Relaxed structures from a DFT study of an O vacancy near the interface of SiO2 on the polar faces of 4H-SiC (model 3)

They can include metastable forms and reference structures, such as a clean host or a free molecule. Learned potentials proposed many of the starting structures, and made any amorphous part.

A periodic cell (C91H8O61Si119, charge -2), relaxed in r2SCAN:
279
Lattice="11.0972 0 0 -0.4268 11.089 0 -0.2774 0.1456 26.3739" pbc="T T T"
C 3.297 7.484 0.546
C 8.521 8.904 0.547
C 0.053 0.077 0.645
C 8.023 0.805 0.632
C 4.114 4.501 0.616
C 5.019 1.539 0.705
C 10.137 3.022 0.706
C 7.117 3.767 0.674
C 1.165 5.225 0.726
C 6.318 6.714 0.734
C 0.352 8.159 0.719
C 5.504 9.666 0.656
C 1.983 2.215 0.782
C 9.304 5.946 0.791
C 2.42 10.424 0.796
Si 9.777 1.269 1.234
Si 10.204 9.441 1.236
Si 6.731 2.026 1.308
Si 3.723 2.768 1.267
Si 0.732 3.51 1.342
Si 8.846 4.234 1.315
Si 5.841 4.996 1.303
Si 2.872 5.748 1.262
Si -0.097 6.451 1.346
Si 8.037 7.203 1.304
Si 5.025 7.949 1.278
Si 2.041 8.66 1.318
Si 7.226 10.149 1.259
Si 4.192 10.895 1.277
Si 1.619 0.548 1.589
C 9.739 1.278 3.16
C 6.735 2.017 3.184
C 3.731 2.766 3.174
C 0.751 3.504 3.223
C 8.857 4.23 3.199
C 5.862 4.979 3.185
C 2.888 5.735 3.167
C -0.09 6.46 3.222
C 8.023 7.209 3.19
C 5.017 7.942 3.171
C 2.047 8.665 3.206
C 10.166 9.42 3.159
C 7.19 10.145 3.155
C 4.172 10.888 3.176
C 1.615 0.539 3.375
Si 6.319 0.281 3.802
Si 8.45 2.502 3.816
Si 5.449 3.25 3.818
Si 2.462 4.006 3.819
Si 10.568 4.737 3.843
Si 7.585 5.471 3.818
Si 4.589 6.219 3.811
Si 1.614 6.948 3.844
Si 9.733 7.699 3.829
Si 6.734 8.432 3.806
Si 3.748 9.168 3.83
Si 8.889 10.645 3.799
Si 3.352 1.042 3.87
Si 0.313 1.793 3.877
Si 0.76 9.872 3.88
C 6.32 0.28 5.703
C 8.452 2.502 5.714
C 5.457 3.248 5.711
C 2.475 3.995 5.721
C 10.582 4.736 5.736
C 7.59 5.47 5.713
C 4.6 6.21 5.711
C 1.623 6.947 5.738
C 9.73 7.692 5.728
C 6.736 8.42 5.707
C 3.75 9.164 5.727
C 8.886 10.636 5.712
C 3.341 1.037 5.751
C 0.335 1.78 5.759
C 0.768 9.891 5.763
Si 6.739 2.011 6.332
Si 8.873 4.236 6.342
Si 5.88 4.977 6.337
Si 8.021 7.195 6.344
Si 5.028 7.932 6.349
Si 7.173 10.139 6.339
Si 1.623 0.54 6.375
Si 9.726 1.273 6.357
Si 3.754 2.766 6.358
Si 0.768 3.509 6.368
Si 2.898 5.717 6.36
Si -0.087 6.464 6.366
Si 2.049 8.667 6.381
Si 10.156 9.407 6.375
Si 4.187 10.884 6.359
C 9.726 1.274 8.236
C 6.731 2.014 8.216
C 3.742 2.769 8.241
C 8.878 4.244 8.224
C 5.872 4.983 8.224
C 8.023 7.202 8.234
C 5.022 7.931 8.24
C 7.169 10.138 8.229
C 4.175 10.888 8.244
C 1.615 0.546 8.271
C 0.769 3.51 8.256
C 2.892 5.721 8.252
C -0.084 6.473 8.26
C 2.044 8.672 8.275
C 10.157 9.416 8.269
Si 8.018 0.778 8.848
Si 7.164 3.751 8.83
Si 10.999 0.053 8.911
Si 5.015 1.533 8.862
Si 2.044 2.276 8.904
Si 10.153 3 8.864
Si 4.164 4.488 8.885
Si 1.188 5.238 8.9
Si 9.306 5.976 8.872
Si 6.317 6.708 8.862
Si 3.316 7.437 8.908
Si 0.337 8.194 8.926
Si 8.456 8.92 8.9
Si 5.458 9.654 8.867
Si 2.468 10.398 8.896
C 8.008 0.773 10.72
C 5.002 1.535 10.747
C 10.15 2.997 10.744
C 7.167 3.757 10.694
C 6.321 6.712 10.742
C -0.105 0.064 10.818
C 2.046 2.286 10.805
C 4.156 4.492 10.781
C 1.183 5.243 10.801
C 9.321 5.984 10.759
C 3.305 7.436 10.82
C 8.463 8.915 10.804
C 5.452 9.649 10.755
C 2.462 10.406 10.795
C 0.34 8.212 10.851
Si 6.73 2.026 11.288
Si 8.88 4.248 11.326
Si 5.886 4.984 11.332
Si 1.61 0.56 11.422
Si 9.677 1.291 11.416
Si 0.743 3.514 11.402
Si 8.027 7.172 11.427
Si 5.033 7.916 11.388
Si 7.165 10.143 11.377
Si 4.181 10.892 11.38
Si 3.76 2.78 11.461
Si 2.883 5.702 11.472
Si -0.085 6.478 11.455
Si 2.055 8.696 11.479
Si 10.149 9.443 11.5
C 6.726 2.005 13.093
C 8.909 4.257 13.148
C 5.873 4.982 13.146
C 1.615 0.584 13.31
C 9.628 1.298 13.329
C 0.718 3.52 13.285
C 8.035 7.134 13.329
C 5.035 7.886 13.266
C 7.147 10.121 13.255
C 4.195 10.885 13.265
C 3.789 2.78 13.425
C 2.871 5.68 13.438
C -0.058 6.492 13.377
C 2.087 8.72 13.424
C 10.159 9.464 13.476
Si 6.329 0.344 13.761
Si 0.245 1.794 13.818
Si 6.755 8.362 13.822
Si 3.366 1.028 13.898
Si 8.288 2.656 13.894
Si 5.66 3.294 13.937
Si 10.52 4.761 13.878
Si 4.646 6.137 13.865
Si 2.397 3.912 14.023
Si 7.552 5.275 13.958
Si 1.651 6.993 14.029
Si 9.71 7.685 13.999
Si 3.863 9.165 13.955
Si 8.783 10.676 13.989
Si 0.808 9.992 14.05
C 7.173 3.695 15.139
O 6.422 0.536 15.388
O 0.108 1.856 15.439
O 3.424 0.845 15.529
O 10.276 4.831 15.527
O 4.845 5.943 15.493
H 9.688 7.638 15.485
O 6.716 8.279 15.457
O 4.224 9.149 15.598
O 8.457 10.723 15.637
O 2.065 3.633 15.672
O 1.76 7.18 15.68
O 1.015 10.236 15.706
H 7.18 3.702 16.223
Si 1.026 2.641 16.501
Si 5.56 8.76 16.478
Si 7.099 11.126 16.451
Si 2.4 0.165 16.572
Si 10.543 4.867 17.11
Si 4.728 6.061 17.086
Si 1.872 6.75 17.232
O 1.709 1.439 17.33
O 6.307 9.959 17.285
O 7.852 1.214 17.506
O 0.023 3.408 17.519
O 3.194 5.887 17.519
O 5.226 7.553 17.505
O 0.616 5.849 17.555
O 2.715 10.532 17.807
O 5.525 4.907 17.88
O 9.35 5.449 18.053
O 1.828 7.864 18.413
Si 7.551 1.66 19.007
O 7.028 3.191 19.102
Si 5.732 4.147 19.288
Si 2.544 10.56 19.412
Si 9.601 6.241 19.469
O 10.53 7.591 19.463
O 6.435 0.709 19.724
O 4.455 3.238 19.72
Si 0.918 8.212 19.717
O 8.933 1.522 19.85
O 1.128 9.834 19.826
O 8.147 6.736 19.943
O 3.792 9.666 19.949
O 3.01 0.981 20.029
O 6.018 5.258 20.439
O 5.87 7.938 20.424
O 10.25 5.135 20.476
Si 3.771 2.207 20.783
Si 6.78 6.651 20.784
Si 4.767 8.96 21.023
O 1.386 7.638 21.172
Si 6.188 0.627 21.339
Si 8.994 1.548 21.462
O 4.908 1.529 21.72
O 2.795 3.041 21.763
O 5.549 10.172 21.78
O 9.55 2.979 21.934
Si 10.246 4.436 21.934
O 9.874 0.311 22.035
O 7.487 1.298 22.026
O 3.854 8.084 22.013
O 2.797 5.677 22.065
Si 2.499 7.257 22.285
O 7.154 6.668 22.362
O 0.628 4.259 22.524
Si 2.233 4.274 22.647
O 9.432 5.406 22.92
Si 8.132 6.126 23.525
Si 9.574 11.036 23.606
O 2.08 7.578 23.849
O 0.411 0.345 24.012
O 9.252 9.533 24.054
O 2.629 4.221 24.223
O 8.96 0.801 24.467
O 7.365 5.125 24.49
O 8.654 7.261 24.53
O 7.29 2.556 24.617
O 6.665 8.879 24.638
O 4.085 9.037 24.617
O 6.252 0.173 24.671
O 5.137 3.888 24.659
O 4.131 6.334 24.732
Si 3.252 7.69 25.031
Si 3.874 4.766 25.131
Si 8.226 8.732 25.054
Si 7.536 1.074 25.17
Si 6.66 3.891 25.211
Si 5.41 9.762 25.195
Si 0.915 0.533 25.526
O 1.442 2.086 25.716
O 1.793 10.624 25.723
H 4.728 1.679 25.982
H 9.896 3.211 25.982
H 0.835 5.357 26.002
H 6.054 6.842 26.014
H 0.112 8.262 25.995
H 9.071 6.078 26.079

A periodic cell (C91H8O61Si119, charge +1, net moment 1 μB), relaxed in r2SCAN:
279
Lattice="11.0972 0 0 -0.4268 11.089 0 -0.2774 0.1456 26.3739" pbc="T T T"
C 3.269 7.439 0.546
C 7.122 3.73 0.644
C 4.11 4.453 0.588
C 5.482 9.615 0.649
C 0.003 0.007 0.687
C 7.999 0.755 0.65
C 5.003 1.492 0.681
C 1.929 2.136 0.703
C 10.108 2.973 0.701
C 1.138 5.179 0.715
C 6.295 6.673 0.736
C 0.319 8.12 0.734
C 9.276 5.92 0.787
C 2.392 10.368 0.799
C 8.447 8.903 0.9
Si 9.747 1.225 1.248
Si 3.687 2.709 1.215
Si 2.849 5.698 1.242
Si 6.708 1.992 1.299
Si 0.707 3.456 1.306
Si 8.834 4.198 1.315
Si 5.831 4.947 1.289
Si -0.12 6.414 1.347
Si 8.002 7.159 1.339
Si 4.998 7.904 1.278
Si 2.01 8.614 1.331
Si 10.182 9.388 1.297
Si 7.154 10.136 1.33
Si 4.16 10.854 1.266
Si 1.594 0.497 1.576
C 3.696 2.724 3.14
C 9.708 1.238 3.168
C 6.705 1.99 3.178
C 0.727 3.461 3.198
C 8.834 4.196 3.199
C 5.84 4.942 3.172
C 2.866 5.695 3.151
C -0.116 6.422 3.225
C 7.99 7.161 3.227
C 4.989 7.907 3.17
C 2.019 8.627 3.219
C 10.144 9.382 3.214
C 7.138 10.13 3.213
C 4.144 10.853 3.174
C 1.588 0.505 3.366
Si 6.277 0.265 3.828
Si 8.42 2.47 3.821
Si 5.411 3.221 3.803
Si 2.437 3.967 3.808
Si 10.547 4.7 3.841
Si 7.555 5.431 3.832
Si 4.564 6.182 3.812
Si 1.591 6.909 3.848
Si 6.704 8.395 3.831
Si 3.72 9.133 3.837
Si 8.858 10.612 3.838
Si 3.316 1.011 3.861
Si 0.29 1.756 3.88
Si 9.702 7.659 3.852
Si 0.738 9.845 3.9
C 6.282 0.266 5.721
C 3.308 1.015 5.747
C 8.42 2.48 5.717
C 5.423 3.227 5.701
C 2.444 3.972 5.711
C 10.555 4.71 5.734
C 7.559 5.441 5.723
C 4.57 6.188 5.709
C 1.594 6.922 5.741
C 9.703 7.666 5.746
C 6.703 8.399 5.724
C 3.72 9.143 5.733
C 8.852 10.616 5.735
C 0.303 1.758 5.76
C 0.739 9.869 5.781
Si 6.706 1.994 6.337
Si 8.848 4.213 6.347
Si 5.847 4.955 6.34
Si 1.591 0.522 6.383
Si 9.697 1.254 6.366
Si 3.722 2.745 6.353
Si 0.741 3.486 6.37
Si 2.871 5.694 6.361
Si -0.112 6.437 6.373
Si 7.991 7.171 6.354
Si 4.996 7.908 6.358
Si 2.022 8.641 6.39
Si 10.125 9.386 6.393
Si 7.14 10.12 6.354
Si 4.153 10.865 6.367
C 9.703 1.258 8.243
C 6.707 1.999 8.22
C 3.719 2.751 8.236
C 8.858 4.226 8.228
C 5.848 4.964 8.226
C 7.999 7.181 8.241
C 4.996 7.912 8.248
C 7.143 10.119 8.244
C 4.148 10.869 8.25
C 1.59 0.53 8.279
C 0.747 3.492 8.26
C 2.869 5.703 8.253
C -0.104 6.453 8.266
C 2.02 8.653 8.282
C 10.13 9.398 8.286
Si 7.142 3.735 8.83
Si 7.995 0.762 8.852
Si 4.99 1.516 8.86
Si 2.026 2.261 8.906
Si 10.133 2.983 8.867
Si 4.139 4.469 8.88
Si 1.168 5.219 8.905
Si 9.286 5.959 8.875
Si 6.294 6.692 8.863
Si 3.293 7.419 8.914
Si 0.315 8.177 8.935
Si 8.429 8.896 8.912
Si 5.432 9.636 8.877
Si 2.443 10.381 8.905
Si 10.548 11.125 8.918
C 7.99 0.758 10.726
C 4.983 1.523 10.744
C 10.137 2.982 10.748
C 7.15 3.746 10.696
C 6.305 6.703 10.746
C 2.031 2.275 10.817
C 4.136 4.478 10.776
C 1.168 5.231 10.811
C 9.306 5.973 10.764
C 3.288 7.421 10.83
C 8.441 8.894 10.831
C 5.431 9.636 10.766
C 2.441 10.394 10.801
C 10.543 11.141 10.832
C 0.323 8.2 10.86
Si 6.71 2.012 11.275
Si 8.87 4.237 11.312
Si 5.862 4.975 11.312
Si 1.592 0.548 11.432
Si 9.655 1.282 11.419
Si 0.729 3.506 11.409
Si 8.011 7.149 11.439
Si 5.012 7.906 11.398
Si 7.142 10.129 11.387
Si 4.158 10.881 11.381
Si 3.749 2.769 11.457
Si 2.868 5.692 11.479
Si -0.096 6.47 11.46
Si 2.037 8.687 11.487
Si 10.135 9.429 11.514
C 6.708 2 13.086
C 8.901 4.256 13.14
C 5.848 4.986 13.133
C 1.593 0.588 13.319
C 9.604 1.302 13.347
C 0.702 3.519 13.294
C 5.02 7.879 13.282
C 7.129 10.116 13.268
C 4.178 10.886 13.264
C 3.783 2.782 13.438
C -0.067 6.49 13.384
C 8.016 7.112 13.376
C 2.07 8.72 13.428
C 2.87 5.675 13.455
C 10.14 9.464 13.489
Si 6.308 0.34 13.765
Si 0.228 1.797 13.841
Si 3.349 1.029 13.902
Si 8.276 2.653 13.856
Si 5.639 3.297 13.888
Si 10.511 4.765 13.89
Si 7.529 5.265 13.888
Si 4.639 6.136 13.903
Si 6.732 8.361 13.857
Si 2.382 3.913 14.043
Si 1.648 6.994 14.036
Si 9.708 7.685 14.022
Si 3.843 9.169 13.958
Si 8.764 10.675 14.008
Si 0.798 9.993 14.068
C 7.155 3.724 15.114
O 6.41 0.584 15.384
O 3.412 0.876 15.528
O 0.074 1.875 15.458
O 10.23 4.862 15.534
O 4.91 5.932 15.531
H 9.699 7.65 15.506
O 6.692 8.297 15.489
O 4.207 9.184 15.594
O 8.433 10.746 15.65
O 2.041 3.641 15.683
O 1.785 7.179 15.679
O 1.021 10.244 15.718
H 7.166 3.712 16.2
Si 1.002 2.651 16.522
Si 5.53 8.812 16.494
Si 7.078 11.17 16.457
Si 2.402 0.184 16.577
Si 10.542 4.911 17.113
Si 4.751 6.103 17.128
Si 1.907 6.754 17.23
O 1.689 1.444 17.34
O 6.279 10.014 17.294
O 7.83 1.291 17.477
O 0.003 3.446 17.525
O 3.213 5.856 17.507
O 5.174 7.62 17.529
O 0.625 5.887 17.557
O 2.777 10.574 17.788
O 5.608 5.069 18.033
O 9.361 5.546 18.055
O 1.914 7.891 18.39
Si 7.592 1.729 18.989
O 7.113 3.274 19.145
Si 5.852 4.255 19.401
Si 9.74 6.347 19.434
O -0.491 7.723 19.407
Si 2.641 10.623 19.391
O 6.496 0.77 19.73
Si 1.015 8.281 19.686
O 8.996 1.577 19.794
O 4.58 3.359 19.84
O 1.237 9.894 19.826
O 3.883 9.712 19.93
O 3.16 1.044 19.994
O 8.327 6.815 20.084
O 10.493 5.254 20.383
O 5.984 8.02 20.456
O 6.228 5.334 20.611
Si 3.889 2.244 20.81
Si 6.918 6.779 20.807
Si 4.812 9.008 21.024
O 1.458 7.663 21.133
Si 6.281 0.657 21.343
Si 9.056 1.719 21.394
O 5.015 1.557 21.758
O 2.872 3.018 21.785
O 9.425 3.231 21.784
Si 10.388 4.514 21.804
O 5.629 10.195 21.795
O 7.613 1.283 22.017
O 2.834 5.669 22.05
O 3.924 8.077 21.989
O 10.121 0.714 22.062
Si 2.549 7.255 22.253
O 0.691 4.178 22.484
O 7.37 7.048 22.506
Si 2.3 4.255 22.635
O 9.641 5.569 22.787
O 8.767 9.497 22.892
Si 9.462 10.916 23.378
Si 8.379 6.055 23.568
Si 7.814 8.438 23.608
O 2.093 7.546 23.813
O -0.197 10.87 24.102
O 2.693 4.187 24.212
O 7.57 5 24.388
O 8.727 7.38 24.429
O 8.874 0.373 24.49
O 6.566 8.839 24.471
O 7.41 2.459 24.632
O 5.249 3.94 24.61
O 4.025 9.027 24.628
O 6.199 0.141 24.687
O 4.153 6.331 24.73
Si 3.222 7.657 25.028
Si 3.934 4.751 25.11
Si 7.539 0.951 25.189
Si 6.755 3.818 25.179
Si 5.356 9.735 25.185
Si 0.798 0.329 25.521
O 1.331 1.911 25.645
O 1.734 10.501 25.739
H 4.722 1.62 25.957
H 9.86 3.148 25.976
H 0.813 5.324 25.99
H 6.054 6.822 26.016
H 0.059 8.241 26.01
H 9.037 6.089 26.076

A periodic cell (C91H8O61Si119, charge +2), relaxed in r2SCAN:
279
Lattice="11.0972 0 0 -0.4268 11.089 0 -0.2774 0.1456 26.3739" pbc="T T T"
C 3.311 7.476 0.546
C 0.055 0.063 0.648
C 8.028 0.791 0.631
C 4.123 4.494 0.616
C 8.528 8.895 0.551
C 5.026 1.531 0.703
C 10.147 3.01 0.7
C 7.124 3.753 0.67
C 1.177 5.208 0.72
C 6.325 6.707 0.735
C 0.365 8.142 0.707
C 5.509 9.659 0.651
C 1.997 2.189 0.775
C 9.312 5.931 0.786
C 2.43 10.423 0.779
Si 9.769 1.265 1.22
Si 10.21 9.416 1.226
Si 7.22 10.14 1.246
Si 6.738 2.021 1.302
Si 3.74 2.768 1.269
Si 0.726 3.507 1.339
Si 8.843 4.225 1.304
Si 5.852 4.984 1.294
Si 2.88 5.742 1.252
Si -0.095 6.438 1.335
Si 8.044 7.193 1.298
Si 5.03 7.946 1.265
Si 2.044 8.643 1.31
Si 4.205 10.889 1.271
Si 1.609 0.527 1.594
C 9.743 1.265 3.155
C 6.737 2.008 3.186
C 3.735 2.756 3.176
C 0.758 3.492 3.217
C 8.863 4.218 3.198
C 5.867 4.972 3.183
C 2.894 5.728 3.163
C -0.083 6.451 3.218
C 8.027 7.198 3.188
C 5.021 7.935 3.167
C 2.05 8.661 3.204
C 10.171 9.409 3.156
C 7.194 10.136 3.152
C 4.176 10.88 3.179
C 1.618 0.53 3.378
Si 6.322 0.275 3.802
Si 8.448 2.494 3.815
Si 5.451 3.248 3.815
Si 2.469 4.002 3.823
Si 10.566 4.733 3.842
Si 7.583 5.466 3.814
Si 4.594 6.214 3.813
Si 1.618 6.941 3.843
Si 9.728 7.692 3.827
Si 6.737 8.423 3.805
Si 3.751 9.161 3.83
Si 8.888 10.635 3.808
Si 3.352 1.037 3.869
Si 0.312 1.784 3.882
Si 0.756 9.867 3.883
C 6.318 0.275 5.705
C 8.45 2.498 5.713
C 5.455 3.244 5.709
C 2.472 3.994 5.722
C 10.582 4.732 5.733
C 7.589 5.466 5.712
C 4.597 6.207 5.711
C 1.621 6.944 5.736
C 9.73 7.689 5.727
C 6.732 8.417 5.707
C 3.746 9.161 5.727
C 8.882 10.632 5.715
C 3.337 1.032 5.752
C 0.33 1.778 5.761
C 0.761 9.886 5.769
Si 6.738 2.003 6.33
Si 8.874 4.231 6.34
Si 5.878 4.973 6.336
Si 8.02 7.192 6.343
Si 5.026 7.926 6.35
Si 7.172 10.133 6.342
Si 1.619 0.537 6.38
Si 9.725 1.267 6.36
Si 3.752 2.76 6.357
Si 0.768 3.504 6.371
Si 2.9 5.713 6.361
Si -0.084 6.459 6.366
Si 2.049 8.66 6.384
Si 10.153 9.403 6.384
Si 4.186 10.878 6.359
C 9.724 1.267 8.238
C 6.729 2.006 8.213
C 3.741 2.764 8.238
C 8.879 4.239 8.222
C 5.87 4.978 8.222
C 8.023 7.195 8.231
C 5.019 7.926 8.241
C 7.167 10.13 8.235
C 4.173 10.881 8.244
C 1.611 0.543 8.276
C 0.768 3.505 8.26
C 2.89 5.718 8.252
C -0.083 6.468 8.259
C 2.041 8.668 8.277
C 10.152 9.41 8.279
Si 7.165 3.74 8.826
Si 8.019 0.768 8.852
Si 5.014 1.523 8.861
Si 2.049 2.27 8.91
Si 10.155 2.99 8.866
Si 4.162 4.478 8.881
Si 1.19 5.231 8.906
Si 9.31 5.97 8.872
Si 6.319 6.703 8.86
Si 3.317 7.43 8.913
Si 0.339 8.187 8.936
Si 8.454 8.905 8.911
Si 5.457 9.646 8.874
Si 2.469 10.391 8.905
Si 10.572 11.133 8.921
C 8.007 0.761 10.724
C 4.998 1.529 10.743
C 10.152 2.985 10.744
C 7.164 3.748 10.688
C 6.323 6.71 10.738
C 2.048 2.283 10.816
C 4.148 4.485 10.773
C 1.18 5.238 10.805
C 9.322 5.979 10.758
C 3.302 7.429 10.822
C 8.459 8.899 10.826
C 5.448 9.642 10.76
C 2.459 10.402 10.798
C -0.537 11.147 10.83
C 0.339 8.206 10.857
Si 6.722 2.019 11.283
Si 8.879 4.245 11.311
Si 5.874 4.984 11.31
Si 1.607 0.557 11.441
Si 9.666 1.289 11.43
Si 0.739 3.515 11.415
Si 8.023 7.157 11.442
Si 5.024 7.915 11.397
Si 7.154 10.135 11.395
Si 4.173 10.889 11.391
Si 3.762 2.776 11.47
Si 2.875 5.702 11.482
Si -0.085 6.477 11.472
Si 2.051 8.697 11.494
Si 10.147 9.436 11.523
C 6.721 1.995 13.089
C 8.91 4.251 13.129
C 5.862 4.984 13.123
C 1.608 0.588 13.318
C 9.616 1.298 13.349
C 0.712 3.519 13.289
C 5.032 7.874 13.269
C 7.142 10.108 13.268
C 4.194 10.882 13.268
C 3.798 2.778 13.443
C 2.872 5.675 13.438
C -0.057 6.486 13.39
C 8.032 7.107 13.367
C 2.084 8.724 13.42
C 10.153 9.463 13.483
Si 6.321 0.336 13.786
Si 3.361 1.022 13.925
Si 0.24 1.799 13.851
Si 8.281 2.659 13.87
Si 5.65 3.3 13.898
Si 10.511 4.76 13.906
Si 7.537 5.264 13.895
Si 4.638 6.134 13.892
Si 6.739 8.352 13.862
Si 1.658 7.003 14.05
Si 9.717 7.686 14.032
Si 3.856 9.164 13.97
Si 8.771 10.67 14.025
Si 2.39 3.916 14.051
Si 0.807 9.995 14.076
C 7.163 3.731 15.115
O 6.438 0.575 15.394
O 3.425 0.832 15.541
O 0.088 1.877 15.458
O 10.181 4.81 15.526
O 4.874 5.908 15.497
H 9.701 7.652 15.513
O 6.7 8.252 15.482
O 4.227 9.156 15.592
O 2.055 3.634 15.673
O 1.8 7.224 15.674
O 1.01 10.245 15.712
O 8.44 10.719 15.653
H 7.165 3.723 16.201
Si 1.018 2.65 16.531
Si 5.54 8.751 16.509
Si 7.087 11.134 16.488
Si 2.399 0.161 16.604
Si 10.502 4.877 17.12
Si 4.705 6.036 17.105
Si 1.864 6.76 17.233
O 1.708 1.445 17.334
O 6.283 9.961 17.286
O 7.844 1.228 17.515
O 0.021 3.436 17.525
O 3.161 5.847 17.476
O 0.565 5.9 17.451
O 5.178 7.54 17.507
O 2.706 10.518 17.822
O 5.509 4.891 17.888
O 9.324 5.444 18.07
O 1.835 7.839 18.433
Si 7.542 1.667 19.029
O 7.013 3.193 19.109
Si 5.715 4.141 19.313
Si 2.531 10.551 19.438
Si 9.577 6.237 19.493
O 10.529 7.567 19.462
O 6.436 0.7 19.734
O 4.436 3.235 19.733
Si 0.908 8.198 19.731
O 1.115 9.819 19.83
O 8.932 1.532 19.855
O 8.127 6.748 19.949
O 2.996 0.975 20.037
O 3.781 9.661 19.963
O 6.002 5.261 20.45
O 5.847 7.938 20.425
O 10.214 5.123 20.496
Si 3.759 2.197 20.796
Si 6.76 6.657 20.788
Si 4.755 8.959 21.04
O 1.374 7.622 21.185
Si 6.182 0.62 21.349
Si 8.99 1.538 21.465
O 4.904 1.526 21.728
O 2.779 3.023 21.783
O 5.537 10.168 21.803
O 9.865 0.282 22.024
O 7.487 1.283 22.042
O 9.564 2.949 21.967
Si 10.232 4.42 21.951
O 3.844 8.084 22.039
O 2.808 5.664 22.081
Si 2.496 7.242 22.281
O 7.141 6.683 22.369
O 0.616 4.275 22.547
Si 2.22 4.266 22.645
O 9.402 5.37 22.952
Si 8.109 6.119 23.52
Si 9.582 11.002 23.578
O 2.085 7.548 23.865
O 0.411 0.353 24.002
O 9.322 9.495 24.067
O 2.617 4.213 24.236
O 8.961 0.721 24.486
O 7.31 5.149 24.504
O 7.352 2.56 24.631
O 8.63 7.238 24.558
O 6.691 8.924 24.632
O 4.091 9.027 24.63
O 6.221 0.201 24.689
O 5.128 3.823 24.686
O 4.165 6.314 24.751
Si 3.27 7.665 25.005
Si 8.247 8.728 25.029
Si 7.543 1.061 25.147
Si 3.878 4.743 25.109
Si 6.662 3.878 25.191
Si 5.412 9.772 25.171
Si 0.901 0.518 25.506
O 1.48 2.058 25.744
O 1.807 10.64 25.737
H 4.736 1.674 25.979
H 9.905 3.202 25.976
H 0.851 5.335 25.995
H 6.063 6.832 26.014
H 0.124 8.243 25.982
H 9.071 6.073 26.072
